* bixbyite In$_2$O$_3$ (Ia$\bar{3}$), zinc on the indium site adjacent to fluorine on the oxygen site, charge +1, spin 1/2, on the In site with 6 O at a mean 2.19 Å, about C1 symmetry, nucleus: In with 6 O at 2.12 to 2.38 Å, 2.38 Å from the atom with the most spin: DFT-HSE06 e²Qq/h of ¹¹⁵In -118 MHz, asymmetry parameter η 0.17, Voronoi spin population of the atom -0.003 electrons, PAW-sphere s spin population of the atom -0.006 electrons, site-projected net spin of p character (PAW sphere) -0.004 electrons, d contribution to the site's PAW-sphere spin magnetisation 0.005 electrons